formula, case, method, remark, "imaginary vibrational frequency of Cl in the fixed host, lowest of three modes [cm⁻¹]", "ν_2 of Cl (fixed host, ν_1 ≤ ν_2 ≤ ν_3) [cm⁻¹]", highest of the three local vibrational mode (LVM) frequencies of Cl in the frozen host [cm⁻¹]
one additional Cl atom incorporated in an amorphous Ru72B28 matrix, "in one cell, at the highest saddle of the easiest endless path, with nearby atoms Ru 2.16, Ru 2.16, Ru 2.19, Ru 2.67 Å away", r2SCAN meta-GGA, a learned potential made the glass, 94, 359, 507